According to r2SCAN, RuGa2 (space group No. 70) ((100) in-plane biaxial strain of +1%) has a cell volume per atom of 14.2 A^3/atom.
According to LDA, Mg4ZnCu3 (space group No. 123) has a theoretical electronic band gap of 0.00 eV.